Computed values

DFT (PBEsol) predicts that MgAl<sub>2</sub>SnO<sub>6</sub> in #146 (+1.5% biaxial strain in the (0001) plane) has an E<sub>strain</sub> of 6.081 meV per atom and an average in-plane normal stress (+ tensile, − compressive) of 6.520 GPa.

PET-OMat-S (machine-learned potential) gives L12 Pt<sub>3</sub>Sn in #221 (+1% biaxial strain in the (001) plane) an E<sub>strain</sub> of 1.873 meV per atom and an average in-plane normal stress (+ tensile, − compressive) of 1.756 GPa.

PBEsol+D3(BJ) predicts that zinc blende aluminum nitride (-0.5% uniaxial strain along [111]) has an E<sub>strain</sub> of 0.375 meV per atom and a uniaxial stress σ (positive in tension) of -2.097 GPa.

DFT (r2SCAN) gives SnPbGe<sub>4</sub>S<sub>2</sub>Te<sub>4</sub> in #8 (+1.5% biaxial strain in the (001) plane) an E<sub>strain</sub> of 1.753 meV per atom and an average in-plane normal stress (+ tensile, − compressive) of 0.664 GPa.